Calculated properties

| formula | symmetry | system | method | remark | result |
|---|---|---|---|---|---|
| Al2Pt | Fm-3m | Hf diffusion via vacancies, substituting for Al, as a complex with a vacant Al site | DFT-r2SCAN | - | net Bader charge of the Hf atom in the transition state 1.80 e; m_Hf at the TS 0 Bohr magnetons; relaxation volume ΔV_rel at the transition state 4.0 Å³; nearest hafnium-platinum distance at the transition state 2.60 Å; nearest hafnium-aluminum distance at the transition state 3.04 Å |
| Si-O bond cleavage in Si(OH)3-OH by HF2⁻ in aqueous solution | - | with 6 extra explicit water molecules and 1 M etchant, via an associative route | r2SCAN-D4/SMD//B3LYP-D4 | this method missed its lab check | ΔG_RC relative to isolated reactants (T = 25 °C) 8.3 kJ mol⁻¹; free energy of the Si–F bond-forming transition state TS1 relative to the isolated reactants at 25 °C 45.3 kJ mol⁻¹; free energy of intermediate 1 (adduct) at 25 °C with respect to the separated reactants 33.1 kJ mol⁻¹; ΔG(separated reactants → adduct Int2) at 25 °C 19.9 kJ mol⁻¹; free energy of the third transition state (Si-O bond breaking) with respect to the isolated reactants at 25 °C 26.0 kJ mol⁻¹; relative Gibbs energy of the post-reaction complex (25 °C, separated reactants as zero) -10.4 kJ mol⁻¹ |
| oxidative addition CoCl2(g) + CH3CH2I(g) → Co(C2H5)Cl2I(g) | - | - | ωB97M-V//ωB97X-D3(BJ) | this method missed its lab check on transition metals' reaction enthalpies; spin-contaminated; a ground state's spin is unsure | Δ_rH(298 K) 95.0 kJ mol⁻¹; molar Gibbs energy change on reaction at 100 °C and a pressure of 1 bar 145.7 kJ mol⁻¹; molar Gibbs energy change on reaction at 200 °C and a pressure of 1 bar 159.6 kJ mol⁻¹; molar Gibbs energy change on reaction at 300 °C and a pressure of 1 bar 173.4 kJ mol⁻¹; molar Gibbs energy change on reaction at 400 °C and a pressure of 1 bar 187.0 kJ mol⁻¹ |
| In-Ga-O in the amorphous phase (In:Ga at. ratio 2:1) | - | O atom (bonded to 1 In and 2 Ga; 2.93 Å from the defect) at interstitial H (charge -1; as a hydroxyl; nearest metals In at 2.4 Å, In at 2.5 Å, In at 2.5 Å, In at 2.6 Å and Ga at 3.0 Å) | DFT-r2SCAN | not checked against measurements; a learned potential made the glass; metals trap two of the electrons, and in HSE06 such forms are almost never as stable as charge +1; includes a lasting rearrangement of the glass; without the cell's charged background, about 0.2 eV higher per unit of positive charge; with the core hole its sign may differ | O 1s binding energy shift without final-state effects, relative to the O average in the defect-free film 0.28 eV; initial-state O 1s core-level binding energy shift relative to the same atom in the defect-free structure 0.17 eV |